First-principles data

Y₈SiP₃Se₄ [R3̄m, #166] / DFT-r2SCAN / interband contribution to ε_2 at 0.5 eV: 1.6 / interband contribution to ε_2 at 0.75 eV: 0.75 / interband contribution to ε_2 at 1 eV: 1.4 / interband contribution to ε_2 at 1.25 eV: 1.9 / interband contribution to ε_2 at 1.5 eV: 2.2 / interband contribution to ε_2 at 2 eV: 5.2
BaZn₂GaAl [I4̄m2, #119] / DFT-r2SCAN / interband contribution to ε_2 at 0.5 eV: 28 / interband contribution to ε_2 at 0.75 eV: 18 / interband contribution to ε_2 at 1 eV: 19 / interband contribution to ε_2 at 1.25 eV: 26 / interband contribution to ε_2 at 1.5 eV: 23 / interband contribution to ε_2 at 2 eV: 19
La₃TeO₇ [Cmcm, #63] / DFT-r2SCAN / interband contribution to ε_2 at 3 eV: 1.6 / interband contribution to ε_2 at 5 eV: 0.79
La₆Mg₅Al [Cmmm, #65] / DFT-r2SCAN / interband contribution to ε_2 at 0.5 eV: 42 / interband contribution to ε_2 at 0.75 eV: 29 / interband contribution to ε_2 at 1 eV: 34 / interband contribution to ε_2 at 1.25 eV: 35 / interband contribution to ε_2 at 1.5 eV: 30 / interband contribution to ε_2 at 2 eV: 20
Cu₇Si [Fm3̄m, #225] / DFT-r2SCAN / interband contribution to ε_2 at 3 eV: 9.2 / interband contribution to ε_2 at 5 eV: 6.0
LaRuP [P2₁3, #198] / DFT-r2SCAN / interband contribution to ε_2 at 0.5 eV: 33 / interband contribution to ε_2 at 0.75 eV: 27 / interband contribution to ε_2 at 1 eV: 29 / interband contribution to ε_2 at 1.25 eV: 26 / interband contribution to ε_2 at 1.5 eV: 39 / interband contribution to ε_2 at 2 eV: 23
Zr8N7 [C2/m] / DFT-r2SCAN / interband contribution to ε_2 at 3 eV: 5.1 / interband contribution to ε_2 at 5 eV: 4.7
ScCoSi2 [Pnma] / DFT-r2SCAN / interband contribution to ε_2 at 0.5 eV: 25 / interband contribution to ε_2 at 0.75 eV: 22 / interband contribution to ε_2 at 1 eV: 21 / interband contribution to ε_2 at 1.25 eV: 16 / interband contribution to ε_2 at 1.5 eV: 20 / interband contribution to ε_2 at 2 eV: 28